Computed values

Compound	Space group	System	Method	V/N [Å^3/atom]
ordered Mg0.4Zn0.6S0.4Se0.6	Imm2, #44	-1% biaxial strain in the (010) plane	DFT (r2SCAN)	22.4